At the DFT (PBEsol) level, open-framework Si (Si24) [Cmcm] (remark: without LO-TO splitting) shows an ω$_{max}$(Γ) of 528 cm-1. Measurements on Si (diamond, Fd-3m) find a highest zone-centre phonon of 521 cm⁻¹ (Raman scattering).
At the PET-OMat-S (machine-learned potential) level, BeHgZnTe$_3$ [Imm2] (remark: without LO-TO splitting) shows an ω$_{max}$(Γ) of 433 cm-1.